| Formula | Theory | Valence offset (film less substrate) [eV] | Conduction offset (film less substrate) [eV] |
|---|---|---|---|
| rhombohedral RbLuO2(0001)/rhombohedral YOF(0001) interface | r2SCAN+rVV10 with HSE06 band edges | 5.22 | 3.73 |
| orthorhombic Na2S5(110)/cubic GaAs(110) interface | r2SCAN+rVV10 with HSE06 band edges | -1.02 | 0.458 |
| cubic MgSe(100)/cubic Ge(110) interface, coincidence cell 4 | r2SCAN+rVV10 with HSE06 band edges | -2.13 | -0.262 |
| tetragonal LaOBr(001)/cubic BaSnO3(100) interface, coincidence cell 2 | r2SCAN+rVV10 with HSE06 band edges | -1.01 | 1.43 |